[DFT-PBEsol] NbPt6Sn (P4/mmm), neutral Pt vacancy (next to 4 Nb and 8 Pt), 32-atom cell, from the pure elements: formation energy = 1.69 eV
[r2SCAN-L] Hf1 O3 Sr1 (R-3), neutral interstitial Hf (Hf_i), vs. pure elements, 30 atoms/cell: formation energy = 4.10 eV
[SevenNet-0 (machine-learned potential)] Li1 O6 Sc1 Ti2 (R3), neutral Sc-on-Li antisite defect (ScLi), vs. pure elements, 40 atoms/cell: formation energy = -2.01 eV
[DFT-r2SCAN] Sr2MgPoO6 (C2/m), neutral Sr vacancy, 30-atom cell, from the pure elements: formation energy = 10.21 eV
[optB88-vdW] Al4 Ba2 Ga3 Ge1 (P-4m2), neutral interstitial Ga (Ga_i), vs. pure elements, 40 atoms/cell (remark: doubtful: it includes the strain energy of another functional's geometry): formation energy = 2.61 eV
[MACE-MPA-0 (machine-learned potential)] Hf1 N2 O1 Zr1 (I4mm), neutral vacant N site (VN), vs. pure elements, 25 atoms/cell: formation energy = 3.77 eV
[DFT-HSE06] W2Si (I4/mcm), neutral C interstitial, 24-atom cell, Si-rich (remark: doubtful: it includes the strain energy of another functional's geometry): formation energy = 2.90 eV
[rev-vdW-DF2] Mo5S6Se4 (Cm), neutral S interstitial, 30-atom cell, from the pure elements (remark: doubtful: it includes the strain energy of another functional's geometry): formation energy = 3.21 eV